Simulation summary

TASK predicts that a regular Si-Si bond with added NH near the interface of nitrided SiO2 on Si(001) (1.2 Å into the Si from interface 1) (remark: one site in one model; a metastable level in HSE06; a lower structure may be missing; the same calculation in HSE06 missed its lab check) has an energy of the -1/-2 charge transition level above the valence-band maximum of silicon of 0.77 eV.